Calculations on Ru on Ge's site in α-quartz GeO2 (P3121) with r2SCAN with HSE06 band edges (remark: less sure for a partly filled d or f shell; a charge may not be stable; the host's gap may be too narrow) yield an ε(-1/0) − Ev of 4.80 eV, an Ec − ε(-1/0) of 0.69 eV, an ε(-2/-1) − Ev of 5.02 eV and an Ec − ε(-2/-1) of 0.47 eV.

Calculations on a Mn(Ga) center in β-Ga2O3 (C2/m, monoclinic) (ground-state structure at each charge state q) with DD-r2SCAN (remark: not checked against measurements) yield an ε(-1/0) − Ev of 3.99 eV, a linear pressure coefficient of ε(0/-1) − E_VBM of 36 meV/GPa and a pressure dependence of the (0/-1) level depth below EC, d(EC − ET)/dP of 9 meV/GPa.

With r2SCAN+rVV10, we obtain for N on S's site in free-standing monolayer 1T-ZrS2 (remark: depends on the cell's size; one charge is never the lowest in HSE06 (negative U); such values missed their lab check) an ε(0/+1) − Ev of -0.23 eV, an Ec − ε(0/+1) of 1.76 eV and a (+1/0) charge transition level relative to the vacuum level of -7.03 eV.

With DD-r2SCAN, we obtain for a Bi(In) center in bixbyite In2O3 (ground-state structure at each charge state q) (remark: its two charges lie on unlike sites or axes; not checked against measurements) an ε(+1/+2) − Ev of 2.25 eV, a linear pressure coefficient of ε(+2/+1) − E_VBM of 14 meV/GPa and a pressure dependence of the (+2/+1) level depth below EC, d(EC − ET)/dP of 22 meV/GPa.

With DD-RSH-CAM, we obtain for a Ru(Ge) center in diamond-cubic Ge (Fd-3m, cubic) (remark: an unsure finite-size correction; spin-orbit coupling matters here, and is left out; less sure for a partly filled d or f shell; this method missed its lab check) an ε(-1/0) − Ev of 0.53 eV and an Ec − ε(-1/0) of 0.18 eV.

Calculations on a La(Zr) center in triclinic ordered Hf0.5Zr0.5O2 (P-1, triclinic) (alloy with ordered site occupancies) with DFT-HSE06 (remark: less sure for a partly filled d or f shell; the host's gap may be too narrow; not checked against measurements) yield an ε(-1/+1) − Ev of 0.90 eV and an Ec − ε(-1/+1) of 4.55 eV.

Calculations on Mo at the S site of a free-standing 2H-phase Janus MoSSe monolayer with rev-vdW-DF2 (remark: such values missed their lab check) yield an ε(0/+1) − Ev of 0.45 eV, an Ec − ε(0/+1) of 1.17 eV, a (+1/0) charge transition level relative to the vacuum level of -5.42 eV, an ε(-1/0) − Ev of 1.43 eV, an Ec − ε(-1/0) of 0.18 eV and a (0/-1) charge transition level relative to the vacuum level of -4.43 eV.

With dielectric-dependent range-separated hybrid r2SCAN, we obtain for fluorine-doped penta-PdSe2 monolayer, fluorine on the selenium site, free-standing (remark: a charge is only barely stable; such values missed their lab check) an ε(0/+1) − Ev of 0.07 eV, an Ec − ε(0/+1) of 2.74 eV and a (+1/0) charge transition level relative to the vacuum level of -6.23 eV.

With DFT-HSE06, we obtain for a Na(i) center in monoclinic HfO2 (P2_1/c, monoclinic) (remark: a lower state may be missing; the carriers may be the host's own; the host's gap may be too narrow; this method missed its lab check) an ε(0/+1) − Ev of 5.42 eV and an Ec − ε(0/+1) of 0.26 eV.

Calculations on F on O's site next to a vacancy of O in monoclinic ZrO2 (P21/c) (in its lowest form at each charge) with DD-r2SCAN (remark: its two charges lie on unlike sites or axes; not checked against measurements) yield an ε(0/+1) − Ev of 5.12 eV, a linear pressure coefficient of ε(+1/0) − E_VBM of 10 meV/GPa and a pressure dependence of the (+1/0) level depth below EC, d(EC − ET)/dP of -8 meV/GPa.

Calculations on a Cl(O) center in A-type La2O3 (substitutional site 1a, first coordination shell 6 × La and 6 × O, average site-to-neighbour distance 2.94 Å) with DFT-HSE06 (remark: r2SCAN misplaces the host's 4f levels; a less sure level; may be too shallow; the host's gap may be too narrow; this method missed its lab check) yield an ε(0/+1) − Ev of 4.85 eV and an Ec − ε(0/+1) of 0.43 eV.

With DD-r2SCAN, we obtain for a vacancy of O next to a vacancy of O in alpha-Al2O3 (R-3c) (in its lowest form at each charge) (remark: not checked against measurements) an ε(+1/+2) − Ev of 4.76 eV, a linear pressure coefficient of ε(+2/+1) − E_VBM of -18 meV/GPa and a pressure dependence of the (+2/+1) level depth below EC, d(EC − ET)/dP of 68 meV/GPa.

With DD-RSH-CAM, we obtain for Li on Ca's site in CaF2 (Fm-3m) (remark: the host's gap may be too wide; this method missed its lab check) an ε(-1/0) − Ev of 4.12 eV and an Ec − ε(-1/0) of 9.22 eV.

With dielectric-dependent range-separated hybrid r2SCAN, we obtain for an adatom of Se on free-standing monolayer 1T-SnSe2 (remark: one charge is never the lowest in HSE06 (negative U); such values missed their lab check) an ε(+1/+2) − Ev of 0.83 eV, an Ec − ε(+1/+2) of 1.53 eV, a (+2/+1) charge transition level relative to the vacuum level of -6.21 eV, an ε(0/+1) − Ev of 0.75 eV, an Ec − ε(0/+1) of 1.61 eV and a (+1/0) charge transition level relative to the vacuum level of -6.30 eV.

With r2SCAN+rVV10, we obtain for isolated scandium adatom on an unsupported 2H-WS2 monolayer (remark: such values missed their lab check) an ε(-1/0) − Ev of 2.30 eV, an Ec − ε(-1/0) of -0.32 eV and a (0/-1) charge transition level relative to the vacuum level of -3.66 eV.

With dielectric-dependent range-separated hybrid r2SCAN, we obtain for freestanding 1T-PtS2 monolayer with one Bi adatom (remark: such values missed their lab check) an ε(+1/+2) − Ev of -0.01 eV, an Ec − ε(+1/+2) of 3.17 eV, a (+2/+1) charge transition level relative to the vacuum level of -7.28 eV, an ε(-1/0) − Ev of 2.10 eV, an Ec − ε(-1/0) of 1.06 eV and a (0/-1) charge transition level relative to the vacuum level of -5.17 eV.